formula & case & functional & remark & transition level above valence band of amorphous InGaZnO4 (+5/+4) [eV] \\
\hline
defect complex of an oxygen vacancy and an added nitrogen atom near the a-SiO$_2$/a-InGaZnO$_4$ heterointerface & 0.3 Å into the amorphous SiO2 from interface 1 & HISS & one site in one model; a metastable level in HSE06; the passivant doesn't stay bonded at the defect; the defect moves or rebonds away from this site; a nearby site is lower; a lower state of another sort isn't counted; includes a wider rearrangement of the stack; an unsure charge correction; its depth differs with its charge; the same calculation in HSE06 missed its lab check & 2.64 \\